Simulation summary

According to r²SCAN, the trigonal GdLi3Sb2 (01-12) surface (P-3m1) has a γ_surf of 0.6 J/m^2.
At the r2SCAN+rVV10 level, the tetragonal Y2RaO2 (102) surface (I4/mmm) shows a γ_surf of 0.8 J/m^2.
According to r2SCAN+rVV10, the rhombohedral Bi3AsTe6 (11-20) surface (R3m) has a γ_surf of 0.5 J/m^2.
According to r²SCAN, the C14 Os2Zr (11-23) surface has a γ_surf of 2.9 J/m^2.
At the r²SCAN level, the orthorhombic CdPtPd2 (021) surface (Cmmm) shows a γ_surf of 1.3 J/m^2.
According to r2SCAN+rVV10, the tetragonal AlKTe2 (301) surface (I4/mcm) has a γ_surf of 0.4 J/m^2.
According to r2SCAN+rVV10, the tetragonal silver aluminum ditelluride (102) surface (I-42d) has a γ_surf of 0.5 J/m^2.
At the r²SCAN level, the rhombohedral MgPbF6 (01-15) surface (R-3) (remark: perhaps lowered by a distortion) shows a γ_surf of 0.6 J/m^2.